crystal, system, functional, remark, free holes per dopant
InAlP2 (P-4m2) with a substitutional Mg concentration of 6.8×10²⁰/cm³ (6.25% of In lattice sites), "ordered alloy, periodically repeated neutral dopants, lattice constants fixed at the undoped r2SCAN values, no SOC", r2SCAN, not checked against measurements, 1